DFT results

When an yttrium dopant on an aluminum site complexed with an yttrium dopant on an aluminum site (Y_Al–Y_Al) in alpha-Al₂O₃ (charge +1, spin 1/2, about C1 symmetry, nucleus: O with 2 Al at 1.87 to 1.95 Å and 2 Y at 2.13 to 2.24 Å, 2.23 Å from the atom with the most spin) is calculated with r2SCAN on HSE06 geometries, the quadrupole coupling eQVzz/h of ¹⁷O is -4.24 MHz and the net spin on the atom (in its Voronoi cell) is 0.281 electrons. When Mg on Hf's site next to interstitial Li in monoclinic HfO2 in P21/c (charge 0, spin 1/2, about C1 symmetry, nucleus: O with 1 Li at 2.01 Å, 2 Hf at 2.03 to 2.13 Å and 1 Mg at 2.07 Å, 2.68 Å from the atom with the most spin) is calculated with PBEsol on HSE06 geometries (remark: this charge is never the stable one; the sign means little, as η is near 1), the quadrupole coupling eQVzz/h of ¹⁷O is -1.29 MHz. We ran r2SCAN on HSE06 geometries on a nitrogen dopant on an oxygen site complexed with a zinc dopant on a gallium site (N_O–Zn_Ga) in monoclinic Ga₂O₃ (charge +2, spin 1, on the Ga site with 4 O at a mean 1.84 Å and the O site with 3 Ga at a mean 1.91 Å, about C1 symmetry, nucleus: O with 2 Ga at 1.81 to 1.89 Å and 1 Zn at 1.86 Å, 2.96 Å from the atom with the most spin) (remark: the ground state is unsure) and found that its quadrupole coupling eQVzz/h of ¹⁷O is 6.07 MHz and its net spin on the atom (in its Voronoi cell) is 0.027 electrons. When a lanthanum dopant on a zirconium site complexed with a tungsten dopant on a hafnium site (La_Zr–W_Hf) in ordered Hf₀.₅Zr₀.₅O₂ in Pc, #7 (polar orthorhombic phase, Hf and Zr in alternate (001) planes, charge -2, spin 3/2, about C1 symmetry, nucleus: O with 1 Hf at 2.03 Å and 2 Zr at 2.04 to 2.15 Å, 2.85 Å from the atom with the most spin) is calculated with DFT-HSE06 (remark: the sign means little, as η is near 1), the quadrupole coupling eQVzz/h of ¹⁷O is 0.87 MHz and the field-gradient asymmetry η is 0.98. When a cobalt dopant on a hafnium site (Co_Hf) in zircon-type HfSiO₄ (charge -2, spin 3/2, about Cs symmetry, nucleus: O with 1 Si at 1.60 Å and 1 Hf at 2.04 Å, 2.39 Å from the atom with the most spin) is calculated with r2SCAN on HSE06 geometries, the quadrupole coupling eQVzz/h of ¹⁷O is -3.11 MHz and the net spin on the atom (in its Voronoi cell) is 0.029 electrons. When Ru on Zr's site in monoclinic ZrO2 in P21/c (charge +2, spin 1, about C1 symmetry, nucleus: O with 1 Ru at 2.11 Å, 3 Zr at 2.22 to 2.32 Å and 2 O at 2.38 to 2.40 Å, 2.11 Å from the atom with the most spin) is calculated with r2SCAN on HSE06 geometries (remark: the ground state is unsure), the quadrupole coupling eQVzz/h of ¹⁷O is -6.63 MHz and the net spin on the atom (in its Voronoi cell) is -0.023 electrons.